Calculated properties

Q: What does r²SCAN give for Ag<sub>2</sub>InSn<sub>3</sub> (space group Fmm2) (remark: doubtful)?
A: The energy relative to the composition-weighted average of AgIn<sub>2</sub> and AgSn<sub>2</sub> in their I4/mcm forms is -2.143 meV/atom.